Simulation summary

Compound  Symmetry  Functional  Result
GaSeBr  #31  r2SCAN+rVV10  ΔHf -0.83 eV/atom
Ba2In2O5  #25  DFT (r2SCAN)  hull distance 60 meV/atom; cohesive energy 4.82 eV/atom; ρ 6.42 g cm⁻³
YPt3Cu2  #191  DFT (r2SCAN)  zz component of the Y electric-field-gradient tensor in its principal axis system 3.72 ×10²¹ V/m²; asymmetry parameter η of the Y EFG tensor 0.00; zz component of the Cu electric-field-gradient tensor in its principal axis system -5.59 ×10²¹ V/m²; asymmetry parameter η of the Cu EFG tensor 0.00; magnitude of e²qQ/h at the Cu site 29.8 MHz; highest ν_NQR(Cu) 14.9 MHz
Ti13Ni2  #2  DFT (r2SCAN)  Drude plasma frequency 1.74 eV; √⟨v_F²⟩ 1.36 ×10⁵ m/s; product of electrical resistivity ρ and carrier mean free path λ 24.0 ×10⁻¹⁶ Ω m²; smallest principal plasma frequency 1.61 eV; largest principal plasma frequency 1.92 eV; ρλ along the most favorable axis 20.1 ×10⁻¹⁶ Ω m²
AgSn(SO4)2  #148  DFT (r2SCAN)  conduction-band effective mass 1.40 mₑ
CdAl4O7  C2/c  DFT (r2SCAN)  me* at 15° from the ab-plane normal 0.41 mₑ; me* along b 0.43 mₑ; electron m* at 15° relative to the a axis 0.45 mₑ
Tm3FeSi3  #12  DFT (r2SCAN)  cell volume per atom 19.0 Å^3/atom
Li2MnSnS4  #33  DFT (r2SCAN)  K0 39 GPa
TlCuSnTe3  P21/m  r2SCAN+rVV10  Bader volume averaged over Tl sites 30.7 Å³; Bader volume averaged over Cu sites 14.5 Å³; Bader volume averaged over Sn sites 21.2 Å³; Bader volume averaged over Te sites 37.9 Å³
CsNiGaF6  P312  r2SCAN+U shifted to the HSE06 gap  direct absorption onset at α = 1 μm⁻¹ 6.59 eV; calculated absorption onset energy minus bandgap 0.12 eV; direct absorption onset at α = 10 μm⁻¹ 8.18 eV; 589 nm absorption coefficient due to k-conserving transitions 0.00 per μm; ideal solar cell efficiency for a 0.5 μm thick absorber with direct absorption only 0.0 %
AgZnCrF6  #163  r2SCAN+U  hull distance 23 meV/atom; ρ 4.57 g cm⁻³
K3Ac2ScS6  #12  r2SCAN+rVV10  hull distance 43 meV/atom; cohesive energy 4.86 eV/atom; ρ 3.99 g cm⁻³; energy of formation including the spin-orbit interaction -2.103 eV/atom